Simulation summary

Formula & Case & Functional & Remark & Hf 4f7/2 binding energy (referenced to the vacuum level of the adsorbate-free surface, calibrated to one measured line) [eV] \\
\hline
fluorinated (001)-oriented m-HfO2 slab with 7.6 bridge-bonded F atoms per nm² & surface Hf atom (bonded to 4 O and 2 F, and to Cl of the adsorbate; 1.0 Å below the adsorbate-free surface's top heavy atom) beside intact adsorbed TiCl4, coverage 0.95 per nm² & HSE06 ΔSCF on r2SCAN+rVV10 geometries & its lab check passed, but had no case like this; one of several forms of this termination; the surface is metastable, as it has a lower form; its calibration, in a metal, may not carry over; less sure for a transition metal in a compound & 22.66 \\